Calculated properties

Within DFT-r2SCAN, the (211) surface of Ta4MnSi3 [I4/mcm] is found to have a surface energy of 2.66 J/m2.